Relaxed structures from a DFT study of interstitial C near the interface of nitrided SiO2 on 4H-SiC(11-20)

They can include metastable forms and reference structures, such as a clean host or a free molecule. Learned potentials proposed many of the starting structures, and made any amorphous part.

A periodic cell (C69H4N12O60Si107, charge +2), relaxed in r2SCAN:
252
Lattice="10.6618 0 0 0 10.0772 0 0.2082 1.0451 27.3764" pbc="T T T"
Si 2.655 0.143 0.55
C 2.74 2.114 0.516
Si 0.953 2.822 0.544
Si 9.921 5.398 0.644
Si 8.03 0.403 0.682
Si 6.295 2.842 0.742
N 0.862 4.619 0.737
Si 4.666 5.285 0.699
Si 0.935 7.835 0.72
Si 6.216 7.824 0.673
C 6.316 9.694 0.673
N 1.019 9.581 0.816
N 7.878 2.156 0.887
N 6.264 4.597 0.855
N 4.649 7.026 0.883
N 10.012 7.136 0.889
Si 1.977 5.297 1.866
Si 0.066 0.185 2.113
C 0.031 2.07 2.05
Si 3.616 2.712 2.144
C 3.656 4.625 2.147
C 8.95 4.674 2.138
C 7.203 7.173 2.136
Si 8.96 7.823 2.141
C 3.636 9.64 2.095
C 8.953 9.702 2.132
Si 5.397 0.257 2.173
C 5.374 2.141 2.213
Si 8.909 2.765 2.166
Si 7.155 5.289 2.177
C 1.883 7.122 2.181
Si 3.672 7.745 2.177
C 1.212 4.255 3.279
Si 0.962 2.423 3.634
Si 2.767 0.163 3.69
Si 8.071 0.252 3.722
C 2.763 2.058 3.694
C 8.068 2.156 3.736
Si 6.269 2.769 3.747
C 6.275 4.668 3.746
Si 4.49 5.292 3.741
C 9.792 7.251 3.739
Si 0.959 7.782 3.74
Si 6.301 7.807 3.724
C 0.95 9.681 3.713
C 6.291 9.697 3.715
Si 9.562 5.415 3.77
C 4.514 7.183 3.752
C 0.687 5 4.155
C 0.067 2.142 5.238
Si 0.06 0.225 5.289
Si 5.409 0.251 5.272
C 5.387 2.149 5.277
Si 3.605 2.744 5.278
Si 8.932 2.76 5.28
C 3.587 4.651 5.276
C 8.887 4.659 5.311
Si 7.109 5.297 5.313
C 1.856 7.237 5.31
C 7.164 7.189 5.275
Si 3.654 7.822 5.298
Si 8.928 7.838 5.311
C 3.631 9.692 5.263
C 8.941 9.712 5.274
Si 1.911 5.404 5.535
Si 8.055 0.261 6.834
C 2.722 2.143 6.812
C 8.056 2.154 6.822
Si 0.952 2.757 6.824
Si 6.27 2.767 6.832
C 6.259 4.656 6.839
C 4.504 7.181 6.832
C 9.832 7.196 6.821
Si 6.279 7.816 6.83
C 0.947 9.71 6.829
C 6.28 9.703 6.81
Si 2.731 10.326 6.823
C 0.925 4.654 6.886
Si 4.5 5.288 6.855
Si 9.807 5.306 6.858
Si 0.938 7.836 6.861
C 5.382 2.149 8.353
C 10.714 2.15 8.351
Si 3.607 2.768 8.381
Si 8.935 2.773 8.382
C 3.599 4.66 8.37
C 8.929 4.662 8.373
Si 1.829 5.294 8.433
Si 7.156 5.298 8.385
C 1.835 7.187 8.365
C 7.168 7.189 8.351
Si 3.615 7.814 8.384
Si 8.941 7.816 8.379
C 3.61 9.701 8.358
C 8.944 9.703 8.36
Si 5.389 10.333 8.363
Si 10.717 10.336 8.39
C 2.712 2.148 9.913
C 8.044 2.15 9.911
Si 0.932 2.764 9.921
Si 6.266 2.776 9.906
C 0.929 4.653 9.926
C 6.269 4.665 9.906
Si 4.498 5.295 9.921
Si 9.816 5.29 9.93
C 4.507 7.191 9.908
C 9.836 7.185 9.896
Si 0.951 7.812 9.917
Si 6.284 7.816 9.903
C 0.946 9.7 9.925
C 6.278 9.702 9.883
Si 2.723 10.329 9.924
Si 8.055 10.333 9.916
C 10.703 2.141 11.445
C 5.381 2.16 11.425
C 3.615 4.669 11.443
C 1.847 7.187 11.423
C 7.176 7.195 11.421
Si 8.961 7.814 11.445
C 8.939 9.705 11.446
Si 5.398 10.337 11.428
Si 3.592 2.777 11.473
Si 8.919 2.759 11.479
C 8.919 4.653 11.458
Si 1.831 5.281 11.463
Si 7.148 5.3 11.458
Si 3.629 7.813 11.466
C 3.611 9.709 11.458
Si 10.716 10.322 11.493
C 8.019 2.139 13.046
C 2.666 2.157 13.043
Si 0.891 2.733 13.027
Si 6.251 2.784 12.993
C 0.928 4.637 12.992
C 6.264 4.673 13.024
Si 4.481 5.303 13.016
Si 9.841 5.296 12.98
C 4.55 7.185 13.018
C 9.886 7.183 12.966
Si 0.992 7.802 12.99
Si 6.316 7.811 12.99
C 6.291 9.705 12.956
Si 2.704 10.35 13.02
Si 8.067 10.312 13.026
C 0.95 9.689 13.079
N 2.014 7.117 14.244
N 10.572 2.014 14.328
N 5.223 2.153 14.258
N 3.489 4.636 14.318
N 7.321 7.149 14.28
Si 1.881 5.383 14.433
N 9.01 9.591 14.351
Si 5.347 10.467 14.386
Si 3.644 2.884 14.486
Si 7.238 5.389 14.484
Si 3.589 7.833 14.494
Si 8.932 7.83 14.455
C 3.649 9.698 14.49
Si 8.99 2.777 14.554
C 8.996 4.679 14.557
Si 10.599 10.338 14.576
H 3.14 10.053 15.397
O 6.358 10.124 15.583
O 0.915 5.166 15.742
H 8.405 2.273 15.814
O 6.452 4.93 15.813
O 9.642 7.12 15.756
Si 9.976 5.509 15.937
O 4.193 7.312 15.901
O 3.145 2.52 16.003
O 0.453 9.884 16.072
O 4.153 4.676 17.131
Si 5.736 5.044 17.244
Si 6.397 10.009 17.169
Si 3.335 3.316 17.428
O 9.529 5.054 17.419
Si 4.638 7.589 17.433
O 5.13 9.116 17.611
O 7.773 9.316 17.582
Si 0.533 9.963 17.712
O 6.416 1.403 17.783
O 5.84 6.561 17.774
O 0.369 1.438 18.096
O 1.892 3.569 18.078
O 6.411 3.991 18.257
O 1.96 9.442 18.265
O 3.412 7.326 18.449
O 4.222 2.497 18.518
O 10.085 9.124 18.557
Si 5.832 2.557 18.724
Si 0.931 2.644 18.994
Si 9.869 5.006 19
Si 8.533 9.263 19.001
O 0.431 6.027 19.323
Si 2.742 8.501 19.332
O 10.315 3.519 19.447
O 7.898 8.006 19.792
O 8.615 5.469 19.923
O 8.273 10.571 19.933
O 3.954 9.295 20.048
O 1.806 2.11 20.242
O 6.312 2.315 20.233
O 1.785 7.906 20.498
Si 0.666 6.779 20.741
Si 8.438 6.851 20.768
Si 7.215 1.182 20.953
O 9.904 7.38 21.249
Si 4.571 9.761 21.456
O 6.155 10.124 21.456
Si 2.355 1.802 21.708
O 3.75 1.017 21.835
O 1.057 5.706 21.905
O 7.466 6.62 22.035
O 8.071 1.928 22.121
O 1.181 0.944 22.447
O 4.301 8.569 22.523
O 2.64 3.146 22.579
O 9.7 4.092 22.632
O 7.015 4.192 22.924
Si 8.341 3.255 23.011
Si 0.199 5.128 23.149
Si 6.837 5.767 23.265
O 5.303 6.277 23.542
Si 4.946 7.854 23.805
O 10.196 6.319 23.997
O 6.392 8.516 24.046
Si 1.038 10.816 24.035
Si 2.329 3.359 24.143
O 1.218 4.508 24.242
O 10.156 10.694 24.432
O 1.906 9.547 24.506
O 8.601 2.777 24.555
O 7.671 5.961 24.661
O 1.69 2.02 24.797
O 3.626 3.719 25.04
O 8.897 8.234 25.033
O 7.576 10.508 25.022
Si 9.079 6.63 25.084
O 4.023 8.178 25.123
Si 8.913 1.321 25.159
Si 7.445 8.917 25.163
Si 2.864 9.132 25.723
Si 4.075 3.976 26.552
O 9.475 6.109 26.586
O 6.931 8.382 26.607
O 3.409 10.446 26.593
H 0.406 3.556 26.7
O 9.198 1.316 26.76
O 5.622 3.463 26.801
O 4.143 5.608 26.807
O 1.91 8.327 26.779
H 5.984 11.079 27.157

A periodic cell (C69H4N12O60Si107, charge +2), relaxed in r2SCAN:
252
Lattice="10.6618 0 0 0 10.0772 0 0.2082 1.0451 27.3764" pbc="T T T"
C 2.709 2.131 0.536
Si 2.629 0.166 0.558
Si 0.941 2.86 0.607
Si 8 0.387 0.687
Si 6.244 2.841 0.749
Si 4.614 5.296 0.704
Si 9.926 5.398 0.652
Si 6.195 7.826 0.677
Si 0.913 7.861 0.703
C 6.285 9.693 0.68
N 6.205 4.599 0.846
N 0.991 9.604 0.809
N 7.824 2.137 0.887
N 0.86 4.636 0.895
N 4.624 7.039 0.889
N 10.002 7.138 0.888
Si 1.977 5.391 1.965
Si 0.04 0.186 2.116
C 10.653 2.064 2.065
Si 8.864 2.752 2.145
C 8.867 4.657 2.066
C 7.186 7.172 2.137
C 3.611 9.674 2.109
C 8.934 9.683 2.14
Si 5.373 0.27 2.183
C 5.331 2.153 2.231
Si 3.566 2.734 2.166
C 3.629 4.64 2.175
Si 7.111 5.291 2.152
C 1.879 7.209 2.169
Si 3.667 7.783 2.184
Si 8.955 7.797 2.154
Si 2.727 0.201 3.699
Si 8.056 0.24 3.725
C 2.667 2.122 3.71
C 8.051 2.15 3.738
Si 0.835 2.422 3.692
C 0.425 4.265 3.697
C 6.28 4.667 3.742
Si 9.52 5.31 3.701
C 9.812 7.159 3.738
Si 0.95 7.786 3.745
Si 6.293 7.808 3.725
C 0.92 9.684 3.724
C 6.275 9.697 3.717
Si 6.252 2.768 3.753
C 1.453 4.997 3.773
Si 4.509 5.295 3.751
C 4.505 7.191 3.754
Si 5.398 0.251 5.274
C 5.372 2.146 5.28
C 10.675 2.09 5.304
Si 3.591 2.749 5.287
Si 8.899 2.741 5.301
C 3.671 4.647 5.313
C 8.887 4.641 5.302
Si 7.115 5.292 5.312
C 1.855 7.244 5.316
C 7.159 7.18 5.273
Si 3.649 7.835 5.3
Si 8.932 7.799 5.299
C 3.614 9.709 5.26
C 8.925 9.679 5.271
Si 10.699 10.269 5.31
Si 2.008 5.411 5.505
C 2.712 2.142 6.82
C 8.034 2.135 6.833
Si 0.944 2.755 6.831
Si 6.258 2.76 6.84
C 6.28 4.65 6.848
C 0.948 4.658 6.815
Si 9.825 5.3 6.832
C 4.505 7.184 6.834
C 9.832 7.186 6.82
Si 6.28 7.812 6.831
C 0.942 9.697 6.84
C 6.269 9.697 6.812
Si 2.721 10.325 6.829
Si 8.044 10.319 6.835
Si 4.533 5.289 6.879
Si 0.938 7.827 6.865
C 5.374 2.144 8.36
C 10.711 2.148 8.358
Si 3.602 2.765 8.387
Si 8.932 2.765 8.383
C 3.605 4.657 8.373
C 8.947 4.655 8.358
Si 1.83 5.287 8.405
Si 7.173 5.292 8.386
C 1.836 7.18 8.364
C 7.17 7.184 8.351
Si 3.614 7.811 8.386
Si 8.942 7.808 8.377
C 3.605 9.698 8.361
C 8.941 9.695 8.362
Si 5.383 10.328 8.366
Si 10.713 10.331 8.395
C 2.708 2.144 9.918
C 8.042 2.145 9.912
Si 0.93 2.76 9.924
Si 6.264 2.771 9.908
C 0.935 4.649 9.91
C 6.275 4.66 9.904
Si 4.501 5.291 9.924
Si 9.822 5.284 9.922
C 4.508 7.187 9.909
C 9.837 7.178 9.894
Si 0.951 7.806 9.917
Si 6.285 7.811 9.904
C 0.944 9.695 9.927
C 6.276 9.697 9.884
Si 2.72 10.325 9.928
Si 8.052 10.328 9.917
C 10.702 2.137 11.447
C 5.38 2.156 11.428
C 3.618 4.665 11.444
C 1.848 7.183 11.423
C 7.176 7.191 11.421
Si 8.962 7.809 11.444
C 8.938 9.7 11.447
Si 5.397 10.332 11.43
Si 3.592 2.773 11.476
Si 8.918 2.754 11.48
C 8.923 4.649 11.452
Si 1.834 5.277 11.454
Si 7.151 5.295 11.458
Si 3.629 7.809 11.468
C 3.61 9.705 11.461
Si 10.715 10.317 11.495
C 8.018 2.134 13.047
C 2.666 2.153 13.046
Si 0.89 2.73 13.028
Si 6.251 2.78 12.995
C 0.93 4.633 12.985
C 6.265 4.669 13.023
Si 4.482 5.299 13.017
Si 9.843 5.292 12.976
C 4.551 7.182 13.02
C 9.886 7.179 12.964
Si 0.992 7.798 12.99
Si 6.316 7.807 12.991
C 6.291 9.701 12.958
Si 2.704 10.346 13.022
Si 8.066 10.307 13.027
C 0.949 9.685 13.082
N 2.014 7.113 14.244
N 10.572 2.01 14.329
N 5.223 2.149 14.26
N 3.49 4.633 14.318
N 7.322 7.145 14.28
Si 1.881 5.379 14.43
N 9.009 9.587 14.351
Si 5.347 10.464 14.389
Si 3.644 2.881 14.488
Si 7.239 5.386 14.483
Si 3.589 7.83 14.495
Si 8.932 7.826 14.454
C 3.649 9.695 14.492
Si 8.99 2.774 14.554
C 8.996 4.676 14.552
Si 10.598 10.335 14.578
H 3.139 10.049 15.399
O 6.358 10.12 15.585
O 0.914 5.159 15.737
H 8.405 2.273 15.815
O 6.453 4.926 15.812
O 9.643 7.115 15.755
Si 9.975 5.504 15.933
O 4.192 7.312 15.905
O 3.144 2.52 16.005
O 0.447 9.883 16.076
O 4.153 4.677 17.131
Si 5.736 5.044 17.243
Si 6.398 10.012 17.172
Si 3.334 3.318 17.429
O 9.523 5.045 17.413
Si 4.64 7.59 17.435
O 5.133 9.117 17.617
O 7.776 9.324 17.587
Si 0.53 9.964 17.716
O 6.414 1.408 17.781
O 5.843 6.562 17.772
O 0.37 1.441 18.098
O 1.892 3.572 18.079
O 6.409 3.993 18.258
O 1.959 9.441 18.262
O 4.22 2.499 18.52
O 3.417 7.329 18.454
O 10.083 9.129 18.568
Si 5.83 2.559 18.724
Si 0.929 2.648 18.996
Si 9.862 5.007 18.994
Si 8.53 9.266 19.009
O 0.422 6.035 19.307
Si 2.741 8.504 19.333
O 10.313 3.523 19.447
O 7.889 8.008 19.795
O 8.608 5.471 19.918
O 8.267 10.572 19.944
O 3.946 9.303 20.055
O 1.804 2.115 20.246
O 6.308 2.318 20.234
O 1.78 7.907 20.494
Si 0.659 6.78 20.728
Si 8.432 6.851 20.767
Si 7.208 1.186 20.96
O 9.899 7.382 21.24
Si 4.561 9.767 21.465
O 6.145 10.132 21.463
Si 2.342 1.807 21.715
O 3.735 1.018 21.848
O 1.049 5.698 21.884
O 7.466 6.617 22.04
O 8.06 1.933 22.129
O 1.161 0.955 22.451
O 4.298 8.571 22.531
O 2.623 3.15 22.59
O 9.684 4.102 22.632
O 7.005 4.197 22.944
Si 8.332 3.259 23.02
Si 0.187 5.141 23.134
Si 6.841 5.774 23.28
O 5.307 6.285 23.563
Si 4.947 7.864 23.815
O 10.191 6.353 23.959
O 6.397 8.521 24.047
Si 1.022 10.826 24.039
Si 2.299 3.371 24.15
O 1.195 4.526 24.238
O 10.143 10.685 24.444
O 1.911 9.569 24.502
O 8.601 2.778 24.562
O 7.688 5.969 24.669
O 1.651 2.037 24.806
O 7.564 10.512 25.034
O 3.59 3.729 25.053
Si 9.1 6.643 25.079
O 4.025 8.201 25.133
O 8.898 8.245 25.056
Si 8.904 1.322 25.17
Si 7.441 8.92 25.174
Si 2.859 9.151 25.726
Si 4.028 3.99 26.565
O 9.554 6.109 26.561
O 6.915 8.384 26.613
O 3.391 10.465 26.606
O 9.181 1.315 26.772
O 5.572 3.467 26.809
H 0.386 3.659 26.752
O 4.085 5.622 26.816
O 1.89 8.345 26.769
H 5.955 11.08 27.162

A periodic cell (C69H4N12O60Si107, charge +4), relaxed in r2SCAN:
252
Lattice="10.6618 0 0 0 10.0772 0 0.2082 1.0451 27.3764" pbc="T T T"
Si 0.402 8.191 0.178
C 2.704 2.205 0.467
Si 2.539 0.338 0.572
Si 0.921 2.949 0.582
Si 8.007 0.429 0.713
Si 4.64 5.276 0.74
Si 9.941 5.405 0.656
N 4.716 7.049 0.735
Si 6.321 7.838 0.667
C 6.298 9.706 0.671
Si 6.289 2.873 0.754
N 0.897 4.724 0.843
N 0.911 9.697 0.756
N 7.869 2.173 0.882
N 6.245 4.628 0.886
N 9.941 7.207 0.896
Si 3.495 8.143 1.173
C 3.569 9.783 2.016
C 0.045 2.175 2.105
C 8.948 4.705 2.114
Si 5.375 0.303 2.154
Si 10.675 0.301 2.191
C 5.364 2.164 2.215
Si 3.599 2.724 2.165
Si 8.907 2.805 2.165
C 3.619 4.614 2.185
Si 1.86 5.203 2.208
Si 7.177 5.294 2.202
C 7.178 7.187 2.183
Si 8.947 7.851 2.239
C 8.929 9.732 2.166
C 2.252 7.142 2.384
C 3.406 7.169 3.096
Si 2.706 0.236 3.701
C 2.697 2.128 3.694
C 8.059 2.174 3.736
Si 0.918 2.769 3.724
C 0.949 4.682 3.74
Si 9.822 5.293 3.737
C 9.843 7.199 3.734
Si 6.348 7.845 3.749
C 0.928 9.715 3.696
C 6.229 9.705 3.704
Si 8.044 0.278 3.752
Si 6.269 2.758 3.767
C 6.298 4.672 3.754
Si 4.499 5.088 3.78
C 4.483 7.152 3.812
Si 0.92 7.864 3.831
C 3.593 9.7 5.248
Si 5.379 0.257 5.297
Si 10.698 0.27 5.304
C 5.371 2.145 5.279
C 0.045 2.158 5.259
Si 3.587 2.737 5.297
Si 8.928 2.78 5.306
C 3.589 4.642 5.3
C 8.936 4.671 5.265
Si 1.808 5.28 5.323
Si 7.161 5.292 5.32
C 1.8 7.194 5.317
C 7.153 7.192 5.27
Si 8.938 7.824 5.319
C 8.923 9.707 5.27
Si 3.52 7.867 5.475
Si 8.04 0.262 6.849
C 2.701 2.146 6.819
C 8.039 2.154 6.823
Si 0.924 2.771 6.844
Si 6.262 2.771 6.849
C 0.927 4.659 6.829
C 6.265 4.663 6.827
Si 9.813 5.291 6.848
C 4.499 7.174 6.843
C 9.805 7.187 6.829
C 0.923 9.703 6.821
C 6.26 9.701 6.81
Si 2.691 0.265 6.855
Si 4.491 5.272 6.865
Si 0.902 7.819 6.884
Si 6.276 7.822 6.852
C 5.369 2.15 8.356
C 10.7 2.147 8.361
Si 3.595 2.77 8.398
Si 8.924 2.772 8.397
C 3.592 4.658 8.368
C 8.925 4.659 8.363
Si 1.816 5.287 8.396
Si 7.153 5.293 8.395
C 1.82 7.185 8.366
C 7.152 7.186 8.355
Si 3.586 7.818 8.425
Si 8.923 7.813 8.396
C 3.593 9.7 8.359
C 8.926 9.7 8.363
Si 5.373 10.336 8.381
Si 10.698 10.336 8.405
C 2.7 2.146 9.918
C 8.031 2.147 9.915
Si 0.92 2.765 9.934
Si 6.256 2.774 9.92
C 0.924 4.653 9.906
C 6.26 4.662 9.906
Si 4.487 5.288 9.931
Si 9.81 5.285 9.932
C 4.496 7.186 9.913
C 9.823 7.181 9.898
Si 0.934 7.808 9.932
Si 6.271 7.814 9.919
C 0.932 9.696 9.927
C 6.263 9.699 9.887
Si 2.705 10.33 9.944
Si 8.041 10.332 9.932
C 5.37 2.156 11.431
C 3.606 4.664 11.446
C 1.835 7.182 11.427
C 7.165 7.191 11.426
Si 5.386 10.334 11.443
C 10.693 2.138 11.451
Si 3.582 2.773 11.487
Si 8.91 2.756 11.492
C 8.912 4.649 11.455
Si 1.821 5.276 11.46
Si 7.14 5.295 11.468
Si 3.613 7.81 11.483
Si 8.95 7.81 11.458
C 3.599 9.704 11.464
C 8.928 9.7 11.452
Si 10.704 10.319 11.506
C 2.658 2.152 13.05
Si 0.882 2.729 13.038
Si 6.244 2.779 13.005
C 0.92 4.632 12.989
C 6.254 4.668 13.029
Si 4.472 5.297 13.025
Si 9.834 5.29 12.984
C 4.54 7.18 13.021
C 9.874 7.178 12.971
Si 0.981 7.797 13.003
Si 6.305 7.805 13.003
C 6.281 9.699 12.965
Si 2.693 10.345 13.034
Si 8.057 10.307 13.04
C 8.01 2.133 13.051
C 0.939 9.684 13.085
N 2.005 7.11 14.249
N 10.564 2.006 14.334
N 5.215 2.146 14.262
N 3.48 4.629 14.323
N 7.31 7.141 14.286
Si 1.872 5.376 14.438
N 9.001 9.584 14.358
Si 5.339 10.462 14.402
Si 3.638 2.878 14.496
Si 7.232 5.38 14.494
Si 3.58 7.826 14.505
Si 8.921 7.823 14.468
C 3.64 9.691 14.501
Si 8.982 2.772 14.564
C 8.989 4.672 14.555
Si 10.591 10.332 14.588
H 3.131 10.046 15.408
O 6.352 10.121 15.595
O 0.905 5.153 15.743
H 8.393 2.268 15.821
O 6.463 4.905 15.826
O 9.633 7.109 15.764
Si 9.966 5.497 15.938
O 4.199 7.294 15.899
O 3.143 2.506 16.009
O 0.449 9.869 16.079
O 4.166 4.655 17.138
Si 6.396 9.988 17.181
Si 5.748 5.021 17.259
Si 3.344 3.3 17.433
O 9.511 5.025 17.414
Si 4.645 7.565 17.432
O 5.128 9.095 17.621
O 7.77 9.28 17.587
Si 0.536 9.946 17.718
O 6.427 1.374 17.815
O 5.847 6.542 17.782
O 0.37 1.422 18.101
O 1.9 3.562 18.08
O 6.416 3.969 18.282
O 1.968 9.438 18.277
O 3.412 7.303 18.443
O 4.224 2.476 18.529
O 10.089 9.11 18.572
Si 5.833 2.534 18.74
Si 0.935 2.634 18.981
Si 9.863 4.982 18.989
Si 8.532 9.231 19.001
O 0.418 6.021 19.294
Si 2.751 8.479 19.323
O 10.326 3.506 19.456
O 7.911 7.974 19.811
O 8.618 5.432 19.938
O 8.249 10.526 19.948
O 3.973 9.24 20.073
O 1.821 2.098 20.235
O 6.295 2.28 20.262
O 1.789 7.894 20.495
Si 0.679 6.756 20.709
Si 8.457 6.817 20.771
Si 7.201 1.14 20.964
O 9.923 7.329 21.271
Si 4.561 9.705 21.485
O 6.135 10.104 21.523
Si 2.367 1.817 21.692
O 3.668 0.906 21.902
O 1.107 5.668 21.858
O 8.091 1.863 22.136
O 7.498 6.588 22.066
O 1.111 1.114 22.5
O 2.757 3.149 22.556
O 9.744 4.049 22.583
O 4.316 8.503 22.573
Si 8.408 3.195 22.985
O 7.077 4.128 22.968
Si 0.243 5.084 23.083
Si 6.894 5.703 23.274
O 5.354 6.198 23.569
Si 4.947 7.748 23.823
O 10.252 6.263 23.963
Si 2.433 3.399 24.102
Si 1.144 10.918 24.064
O 1.252 4.466 24.195
O 6.303 8.494 24.239
O 2.129 9.673 24.403
O 8.759 2.725 24.534
O 7.716 5.927 24.683
O 10.363 10.636 24.699
O 1.875 2.054 24.865
O 8.961 8.202 24.918
O 7.688 10.473 24.95
O 3.711 3.821 24.998
Si 9.139 6.596 25.035
O 3.92 7.951 25.145
Si 9.003 1.29 25.183
Si 7.528 8.891 25.153
Si 2.796 8.957 25.625
Si 4.088 4.049 26.523
O 9.575 6.169 26.563
O 1.552 8.398 26.567
H 0.363 3.717 26.734
O 7.218 8.423 26.684
O 9.191 1.254 26.811
O 5.611 3.501 26.814
O 4.125 5.66 26.825
O 3.37 10.027 26.96
H 6.012 11.092 27.127
